Simulation summary

Q: What does r2SCAN+rVV10 give for the reaction Ru(tmm)(CO)3 → C7H5O3Ru* + H* (by C-H scission; Ru(tmm)(CO)3 = tricarbonyl(trimethylenemethane)ruthenium) at a full inhibitor layer of ethanol (bound by EtOH → C2H5O* + ½ H2; 5.7 per nm²) on clean Ru(0001) surface (supercell area of 1.57 nm²) (remark: an unconfirmed saddle; the inhibitors move aside, over an unknown barrier)?
A: The reacting C-H distance at the transition state is 1.68 Å, the reacting H-Ru distance at the transition state is 1.64 Å and the reacting C-Ru distance at the transition state is 2.14 Å.